With r²SCAN+rVV10, we obtain for the etch step (*O)3Si(OCH3) + HF(g) + NH3(g) → (*O)2SiF(OCH3) + *OH + NH3(g) (HF breaking the Si-O back bond, with NH3 as the proton's relay) on α-SiO2 (cristobalite) (101) functionalized with 4.9 OCH3 groups per nm² (1.63 nm² surface cell) (remark: not checked against measurements) a total binding energy of the two coadsorbed reactants relative to the free molecules and surface (negative if bound) of -1.18 eV, a reaction energy from separated reactants to separated products of 0.27 eV, an overall reaction energy at the best site identified (reactants and products both separated) of -0.48 eV and an E(adsorbed products) − E(separated reactants) of -0.34 eV.